Calculated properties

With r²SCAN+D3(BJ)-ATM, we obtain for the (110) surface of ZnAl3 (space group P4/mmm) (4.0 Å film) a surface energy of 1.24 J/m2.
With PBEsol, we obtain for a (010)-oriented surface of TaIr5 (space group Cmmm) (5.8-Å-thick slab) a surface energy of 3.00 J/m2.
With r²SCAN, we obtain for the (110) surface of Nb2CrRu (space group P4/mmm) (4.4 Å film) a surface energy of 2.44 J/m2.
With PBEsol, we obtain for a (100)-oriented surface of SrPdAuSi2 (space group I-4m2) (8.7-Å-thick slab) a surface energy of 1.08 J/m2.
Calculations on a (010)-oriented surface of Ca5ZnO6 (space group C2/m) (5.0-Å-thick slab) with HSE06 yield a surface energy of 1.64 J/m2.
Calculations on the (110) surface of ZrTa5Nb4 (space group P4/mmm) (9.3 Å film) with PET-MAD-S 1.6 (machine-learned potential) yield a surface energy of 2.24 J/m2.
With vdW-DF-cx, we obtain for a (100)-oriented surface of In4GaAsSb4 (space group I-4m2) (6.7-Å-thick slab) (remark: doubtful: it includes the strain energy of another functional's geometry) a surface energy of 0.57 J/m2.
Calculations on a (101)-oriented surface of V4Ru4Ni5 (space group I4/m) (10.4-Å-thick slab) with PBEsol yield a surface energy of 2.92 J/m2.
Calculations on the (110) surface of In2SbTe (space group P4/mmm) (6.1 Å film) with PBEsol yield a surface energy of 0.27 J/m2.
Calculations on a (100)-oriented surface of V3B2 (space group P4/mbm) (8.5-Å-thick slab) with r²SCAN yield a surface energy of 4.15 J/m2.
With HSE06, we obtain for a (110)-oriented surface of TiCo2Al3 (space group P4/mmm) (6.0-Å-thick slab) (remark: doubtful: it includes the strain energy of another functional's geometry) a surface energy of 2.32 J/m2.
Calculations on a (11-20)-oriented surface of ZrAgAl (space group P-6m2) (6.7-Å-thick slab) with LDA (remark: doubtful: it includes the strain energy of another functional's geometry) yield a surface energy of 1.94 J/m2.